Computed values

We ran sX-LDA on GaTiN2 (space group P4/mmm) and found that its calculated band gap is 0.0 eV.
When RhPtHf4 (space group P4/mmm) is calculated with PET-MAD-S 1.6 (machine-learned potential), the bulk modulus B0 is 132 GPa.
When PtSeS (space group P2/m) is calculated with rVV10, the highest phonon frequency at q = 0 for the cell used in the calculation is 314.4 cm⁻¹ and the ΔE_mix vs. R-3m PtS2 and R-3m PtSe2 is 3.981 meV/atom.
We ran PET-OMat-S (machine-learned potential) on Ta3Nb4 (space group I4/mmm) (+0.75% biaxial strain in the (110) plane) and found that its frequency of the lowest Γ-point optical mode (negative values denote imaginary frequencies) is 26.72 cm⁻¹.
We ran hybrid DFT (HSE06) on CaSnSSe (space group Pmm2) and found that its calculated Eg^dir is 0.389 eV and its mh* (harmonic average over directions) is 0.065 m₀.
When Cu2NiSc3 (space group Cmmm) (8 GPa) is calculated with v2-sregTM, the near-Fermi-level density of states (DOS, window half-width ≈ 0.2 eV) is 0.651 states/eV per atom.
When CsFr2HF2 (space group C2/m) is calculated with DFT (r2SCAN), the mean separation ⟨d⟩ between francium and its 6 closest neighbors is 3.114 angstrom and the mean separation ⟨d⟩ between cesium and its 6 closest neighbors is 3.104 angstrom.
We ran hybrid DFT (HSE06) on AlTi (space group Pnma) and found that its near-Fermi-level density of states (DOS, window half-width ≈ 0.4 eV) is 0.415 states/eV per atom.
We ran DFT (r2SCAN) on NiHfP (space group P-6m2) and found that its ΔHf is -1.2 eV per atom.
When ordered Sn0.6Si0.4 (space group Imm2) (uniaxially strained by +0.5% along [010]) is calculated with DFT (LDA), the calculated band gap is 0.0 eV.
We ran DFT (LDA) on Al3CuRu2 (space group P3m1) and found that its near-Fermi-level density of states (DOS, window half-width ≈ 0.2 eV) is 0.561 states/eV per atom.
We ran SOGGA on Hf3TaC4 (space group Cmmm) and found that its ΔHf is -1.0 eV per atom.